r2SCAN+U predicts that Ba2MnVO6 in I4/mmm has a magnetic moment of 0.00 μB/atom. DFT-r2SCAN gives Mg2Mn4Fe5Ge9 in Cmm2 a largest atom-resolved magnetic moment of 2.84 Bohr magnetons, a spontaneous magnetization of 0.24 T, an absolute value of the spin polarization at EF of 33 % and an energy gain of the FM state over the most stable alternative spin configuration of -26 meV per magnetic atom.